1T-VSe2 in P-3m1
functional: r²SCAN
net magnetization: 0.36 μ_B/atom

Bi2Te2Se, two-dimensional crystal, biaxial strain ε∥ = +1.6%
functional: SCAN
VBM depth below vacuum: 5.64 eV

Pt3PdGe2Si2 in Pm, [100] axis strained uniaxially by +1.6%
functional: rev-vdW-DF2
DOS within ~0.2 eV of EF: 0.255 states/eV per atom

NbMoS4 in P-6m2, [11-20] axis strained uniaxially by +1.5%
functional: PBE+D3(BJ)
DOS within ~0.2 eV of EF: 0.436 states/eV per atom
ΔE vs. the undeformed cell: 2.034 meV per atom
tension-positive uniaxial stress: 2.611 GPa

ordered BaZr0.5Ti0.5O3 in P4/mmm, ε_biax = +1% in the (001) plane
functional: SevenNet-0 (machine-learned potential)
mean atomic volume: 14.4 A^3/atom

Ag2PdSn in Pm, uniaxially strained by -3% along [001], zero transverse strain
functional: PBEsol
DOS within ~0.2 eV of EF: 0.340 states/eV per atom
ΔE vs. the undeformed cell: 8.804 meV per atom
tension-positive uniaxial stress: -5.844 GPa

Ta3W3C5 in Cm
functional: MACE-MPA-0 (machine-learned potential)
G_VRH: 136.1 GPa
Hill-averaged Young's modulus: 350.7 GPa
Poisson's ratio (Voigt–Reuss–Hill average): 0.288
polycrystalline P-wave velocity: 5.524 km s⁻¹
S-wave velocity of the polycrystalline material: 3.013 km s⁻¹
Debye temperature from elastic constants: 441.7 K

GeSb2Se4, two-dimensional crystal, -1% in-plane uniaxial strain perpendicular to the shortest lattice vector
functional: r²SCAN
remark: doubtful
CBM depth below vacuum: 4.61 eV